Calculated properties

Ba₂RuAlO₆ in R3̄m, #166; DFT-r2SCAN (remark: not the ground state); theoretical widest gap near the Fermi level 0.756 eV; theoretical gap between filled and empty levels 0.756 eV
FrOsF₆ in R3̄, #148, neutral lithium interstitial (Liᵢ), 24-atom supercell; BEEF-vdW; theoretical widest gap near the Fermi level 2.187 eV; theoretical gap between filled and empty levels 0.000 eV